ωB97M-V//r2SCAN+rVV10 predicts that BCl3 adsorbed on α-cristobalite SiO2(101) with 4.9 NH2 per nm² (coverage 0.61 per nm², intact) (remark: not checked against measurements; the surface is metastable, as it has a lower form) has an E_ads (negative for stable adsorption) of -1.64 eV. optB88-vdW//rev-vdW-DF2 gives Ni(iPr-amd)2 adsorbed on Al/Ni-terminated NiAl(110) precovered with 0.6 iPr-amd per nm² (1.64 nm² cell, iPr-amd: N,N'-diisopropylacetamidinate) (remark: the same calculation in rev-vdW-DF2 missed its lab check on clean surfaces; the layer rearranges into a higher form than its reference, and a lower one may exist) an adsorption energy (negative values indicate binding) of -2.10 eV and a ΔE_ads relative to the clean surface (positive = weaker adsorption) of 0.27 eV. optB88-vdW//rev-vdW-DF2 gives HCHO adsorbed on Ru(0001) precovered with 1.3 hfac per nm² (1.59 nm² cell, hfac: hexafluoroacetylacetonate) (remark: the same calculation in rev-vdW-DF2 missed its lab check on clean surfaces) an adsorption energy (negative values indicate binding) of -1.43 eV. r2SCAN+rVV10 gives MoF6 adsorbed on θ-TaN(0001), with a full layer of NH in the places of the next N (coverage 1.12 per nm², intact) (remark: not checked against measurements; an idealized termination; a bond of the surface opens) an E_ads (negative for stable adsorption) of -1.91 eV.